Calculated properties

At the r²SCAN level, CaO₆Pt₂ [P-31m] shows a states at the Fermi level per eV per atom of its element (Ca 3d) of 0.087, a states at the Fermi level per eV per atom of its element (Pt 5d) of 1.05 and a states at the Fermi level per eV per atom of its element (O 2p) of 0.55.
According to r²SCAN, RhVZn [P4/nmm] has a states at the Fermi level per eV per atom of its element (V 3d) of 0.89, a states at the Fermi level per eV per atom of its element (Rh 4d) of 0.37 and a states at the Fermi level per eV per atom of its element (Zn 3d) of 0.003.
At the r²SCAN level, As₃P₂TeY₆ [C2/m] shows a states at the Fermi level per eV per atom of its element (Y 4d) of 0.27, a states at the Fermi level per eV per atom of its element (As 4s) of 0.001, a states at the Fermi level per eV per atom of its element (As 4p) of 0.051, a states at the Fermi level per eV per atom of its element (P 3p) of 0.046, a states at the Fermi level per eV per atom of its element (Te 5s) of 0.001 and a states at the Fermi level per eV per atom of its element (Te 5p) of 0.050.
According to r²SCAN, TiV4Mo [P21/m] has a states at the Fermi level per eV per atom of its element (Ti 3d) of 0.78, a states at the Fermi level per eV per atom of its element (V 3d) of 0.64 and a states at the Fermi level per eV per atom of its element (Mo 4d) of 0.39.